Cr1 N3 Sr2 (#2), at 600 kelvin | r²SCAN | lattice thermal conductivity: 2.3 W/(m K) | isotopically pure lattice thermal conductivity: 2.3 W/(m K) | lattice thermal conductivity in 100 nm grains: 1.9 W/(m K) | lattice thermal diffusivity: 0.93 mm²/s | isochoric heat capacity: 2.46 MJ/(m³ K) | heat capacity weighted anharmonic linewidth percent of frequency: 4.1
Cu1 Ga1 Mg2 S4 (#121) | r²SCAN | highest polar longitudinal frequency: 424 cm-1